amorphous WO3 with 4.1 OH per nm² (a model of tungsten's native oxide) versus amorphous HfO2 with 6.7 OH per nm², initial uptake of tetrakis(tert-butoxo)hafnium with no inhibitor, precursor at 10 Pa / transition-state theory on rev-vdW-DF2//r2SCAN+rVV10 (no better than guessing on published processes) (remark: this method missed its lab check on sticking probabilities; first steps on ideal surfaces, not a film's selectivity; one patch of a glass that a learned potential made; this approach missed its lab check on selectivity; uptake on oxidised W may be too high) / log₁₀ of the uptake-rate ratio of oxidized W to HfO2 at 150 °C: 0.0 / log₁₀ of the uptake-rate ratio of oxidized W to HfO2 at 250 °C: 0.0 / log₁₀ of the uptake-rate ratio of oxidized W to HfO2 at 350 °C: 0.2